- Al_6 cluster on monolayer MoTe2, lowest in energy among the heaped or upright isomers: r²SCAN+rVV10 shortest intracluster Al–Al distance 2.56 angstrom, shortest adsorbate–Te(surface) distance 2.94 angstrom, net Bader charge of the cluster 0.72 e, μ_spin(cluster), Hirshfeld 0.0 μB, adhesion energy relative to the free cluster frozen in its supported geometry (positive = bound) 2.06 eV